Al(CH3)3* → Al(CH3)2* + CH3* on Al/Al3Ta(110) (Al-terminated substrate, 17.2 added Al/nm²) (1.4 nm² surface supercell) was studied in RPBE//rev-vdW-DF2 (remark: the surface itself rearranges; the clean surface was searched harder than the layer; it binds differently on the clean surface; the clean surface's value is doubtful), where its energy of the transition state less that on the clean surface, both relative to the gas equals 0.27 eV.